Calculated properties

## tetragonal ZnIn2SnSb4 (I-42m)
r2SCAN+rVV10 results
lattice thermal conductivity along a at 300 K by the Boltzmann equation in r2SCAN: 11.19 W/(m K)
lattice thermal conductivity along b at 300 K by the Boltzmann equation in r2SCAN: 11.19 W/(m K)
lattice thermal conductivity along c at 300 K by the Boltzmann equation in r2SCAN: 10.70 W/(m K)
free path beyond which half of the heat is carried at 300 K by the Boltzmann equation in r2SCAN: 209.6 nm
mean lattice thermal conductivity with one isotope of each element at 300 K by the Boltzmann equation in r2SCAN: 11.14 W/(m K)
share of the heat-carrying phonons' scattering that is by four-phonon collisions at 300 K by the Boltzmann equation in r2SCAN: 19.9 %

## tetragonal Pd5Cd2In (I4/mmm)
r2SCAN+rVV10 results
net magnetic moment: 0.00 μB/atom